formula	system	functional	remark	result
intact Si-O bond near the interface of HfO2/SiO2 on Si(110)	1.0 Å into the amorphous SiO2 from interface 1, the upper (110) face of Si against SiO2, total charge 0, reaction: among the atoms of Si-O + H2, a step that breaks H-H and forms O-H and Si-H	hybrid DFT (HSE06)	one path at one site in one model; a more direct path may be much lower; may include a change elsewhere in the stack; not checked against measurements	energy of the transition state relative to the neutral site alone and H2 in the gas 2.24 eV
an O vacancy near the interface of Al2SiO5 on GaN(0001)	2.4 Å into the amorphous Al2SiO5 from interface 1, the Ga face, (0001), of GaN against Al2SiO5, total charge 0, reaction: Si-Si + H2 → Si-H + H-Si	r2SCAN+rVV10	one path at one site in one model; not checked against measurements	energy of the transition state relative to the neutral site alone and H2 in the gas 1.54 eV; energy of the final state relative to the neutral site alone and H2 in the gas -0.93 eV